Crystal & Symmetry & System & Functional & Remark & Result \\
\hline
corundum-type gallium(III) oxide & - & Ir-on-Ga substitution & HSE06 & - & q_max (stable charge states) 3 e; lowest charge state that is stable 0.00 e \\
ordered In₀.₅Al₀.₅P & P4̄m2 & Cl-on-P substitution & r2SCAN with HSE06 band edges & a further charge may be stable & q_max (stable charge states) 2 e; lowest charge state that is stable 0.00 e \\
ordered Ga₀.₈₇₅Al₀.₁₂₅As & F4̄3m & interstitial Ta, alloy with ordered site occupancies & r2SCAN with HSE06 band edges & a lower state may be missing & q_max (stable charge states) 2 e; lowest charge state that is stable 0.00 e \\
rock-salt lead(II) selenide & - & Ir-on-Pb substitution & HSE06 & this method missed its lab check & q_max (stable charge states) 1 e; lowest charge state that is stable 0.00 e \\
GaAl3P4 & P-43m & Nb on Ga's site, an ordered alloy & DD-RSH-CAM & - & q_max (stable charge states) 2 e \\
magnesium aluminum oxide spinel & - & Sn-on-Mg substitution & DD-RSH-CAM & a further charge may be stable & q_max (stable charge states) 2 e; lowest charge state that is stable 0.00 e \\
ordered Sc₀.₁₂₅Al₀.₈₇₅N & Cm & Bi-on-Al substitution, ordered compound, not a random alloy, Wyckoff site 2a, 4 × N at d_avg = 1.91 Å & DD-RSH-CAM & a further charge may be stable & q_max (stable charge states) 2 e \\
zinc telluride (ZnTe) & F4̄3m & Pd-on-Zn substitution & DD-RSH-CAM & - & q_max (stable charge states) 1 e; lowest charge state that is stable -2 e \\